Calculated properties

BaGe₂ (P3̄m1) / r2SCAN meta-GGA / R(589 nm) 44.24 % / index of refraction n for 589 nm light 3.819 / extinction coefficient at 589 nm 2.043 / index of refraction n for 193 nm light 0.745 / extinction coefficient at 193 nm 2.159
ZrTiTe2 (P-6m2), 1 + 1 superlattice / DFT (PBEsol) / R(589 nm) 46.77 % / index of refraction n for 589 nm light 3.521 / extinction coefficient at 589 nm 2.453 / index of refraction n for 193 nm light 1.754 / extinction coefficient at 193 nm 2.423
ZrTe (P-6m2) / SCAN / R(589 nm) 41.88 % / index of refraction n for 589 nm light 3.482 / extinction coefficient at 589 nm 1.969 / index of refraction n for 193 nm light 1.983 / extinction coefficient at 193 nm 2.473
Nb3Si (Pmmn) / AM05 / R(589 nm) 60.46 % / index of refraction n for 589 nm light 3.561 / extinction coefficient at 589 nm 3.902 / index of refraction n for 193 nm light 1.499 / extinction coefficient at 193 nm 2.634
ordered IrSn₀.₅Ge₀.₅ (P6̄m2), (1,1) superlattice / WC / R(589 nm) 62.33 % / index of refraction n for 589 nm light 1.911 / extinction coefficient at 589 nm 3.438 / index of refraction n for 193 nm light 1.592 / extinction coefficient at 193 nm 2.608
IrGe (P6₃/mmc) / revTPSS / R(589 nm) 65.20 % / index of refraction n for 589 nm light 2.061 / extinction coefficient at 589 nm 3.785 / index of refraction n for 193 nm light 2.270 / extinction coefficient at 193 nm 2.752
Ag₃Au₃Sn₂ (Pmn2₁), (2,2) superlattice / v2-sregTM / R(589 nm) 75.16 % / index of refraction n for 589 nm light 1.852 / extinction coefficient at 589 nm 4.657 / index of refraction n for 193 nm light 1.119 / extinction coefficient at 193 nm 1.655
BaCaAg4 (Pmmm), 1 + 1 superlattice / MS2 / R(589 nm) 65.87 % / index of refraction n for 589 nm light 1.409 / extinction coefficient at 589 nm 3.273 / index of refraction n for 193 nm light 0.901 / extinction coefficient at 193 nm 1.283
NiSnBiSb (Pm), (1,1) superlattice / r2SCAN meta-GGA / R(589 nm) 53.97 % / index of refraction n for 589 nm light 2.821 / extinction coefficient at 589 nm 3.148 / index of refraction n for 193 nm light 0.924 / extinction coefficient at 193 nm 1.910
NiPtCu₆ (I4mm), (1,1) superlattice / DFT (PBEsol) / R(589 nm) 65.72 % / index of refraction n for 589 nm light 2.196 / extinction coefficient at 589 nm 3.926 / index of refraction n for 193 nm light 1.223 / extinction coefficient at 193 nm 1.777
Mo₄Rh₂CoNi (Pmm2), (1,1) superlattice / OFR2 / R(589 nm) 63.77 % / index of refraction n for 589 nm light 4.670 / extinction coefficient at 589 nm 4.405 / index of refraction n for 193 nm light 0.943 / extinction coefficient at 193 nm 2.735
FeRuSi₄ (Pmma), (2,2) superlattice / DFT (PBEsol) / R(589 nm) 44.31 % / index of refraction n for 589 nm light 4.140 / extinction coefficient at 589 nm 1.820 / index of refraction n for 193 nm light 2.322 / extinction coefficient at 193 nm 3.115
CdTi₂C (R3̄m) / TASK / R(589 nm) 50.42 % / index of refraction n for 589 nm light 3.034 / extinction coefficient at 589 nm 2.864 / index of refraction n for 193 nm light 1.334 / extinction coefficient at 193 nm 2.524
cubic Laves phase NbCr₂ / DFT (PBEsol) / R(589 nm) 66.24 % / index of refraction n for 589 nm light 4.860 / index of refraction n for 193 nm light 0.895 / extinction coefficient at 193 nm 2.813
NbCo₄Cu (F4̄3m) / r2SCAN meta-GGA / R(589 nm) 59.60 % / index of refraction n for 589 nm light 3.334 / index of refraction n for 193 nm light 0.870
Fe₃Ni₃C₂ (P321), (1,1) superlattice / DFT (PBEsol) / R(589 nm) 54.42 % / index of refraction n for 193 nm light 1.375
CrN (Pnma) / r2SCAN-L / R(589 nm) 56.87 % / index of refraction n for 589 nm light 3.253 / extinction coefficient at 589 nm 3.476 / index of refraction n for 193 nm light 2.238 / extinction coefficient at 193 nm 2.502 [measured: CrN (Fm-3m): refractive index 1.6 (film, at 248 nm)]
CrMoAs₄ (P3̄m1), (2,2) superlattice / DFT (PBEsol) / R(589 nm) 47.91 % / index of refraction n for 589 nm light 4.589 / extinction coefficient at 589 nm 2.001 / index of refraction n for 193 nm light 1.319 / extinction coefficient at 193 nm 2.566
Sr₂SiGeO₆ (P4/mmm), (1,1) superlattice / DFT (PBEsol) / R(589 nm) 14.58 % / index of refraction n for 589 nm light 2.229 / extinction coefficient at 589 nm 0.108 / index of refraction n for 193 nm light 2.488 / extinction coefficient at 193 nm 0.211
ZrNb2N (P4/nmm) / LAK / R(589 nm) 56.76 % / index of refraction n for 589 nm light 2.573 / extinction coefficient at 589 nm 3.322 / index of refraction n for 193 nm light 1.452 / extinction coefficient at 193 nm 2.152
ordered Zr₁.₅Ti₁.₅Sn (P6̄m2), (1,1) superlattice / DFT (PBEsol) / R(589 nm) 53.40 % / index of refraction n for 589 nm light 2.922 / extinction coefficient at 589 nm 3.114 / index of refraction n for 193 nm light 1.467 / extinction coefficient at 193 nm 2.619
NbMoRu₂Co₂ (P6̄m2), (1,1) superlattice / r2SCAN meta-GGA / R(589 nm) 67.34 % / index of refraction n for 193 nm light 0.985
Ta3Al (Cmcm) / r2SCAN meta-GGA / R(589 nm) 55.40 % / index of refraction n for 589 nm light 3.616 / index of refraction n for 193 nm light 1.583
NiAs-type IrSn / SOGGA / R(589 nm) 59.25 % / index of refraction n for 589 nm light 2.123 / extinction coefficient at 589 nm 3.330 / index of refraction n for 193 nm light 1.544 / extinction coefficient at 193 nm 2.441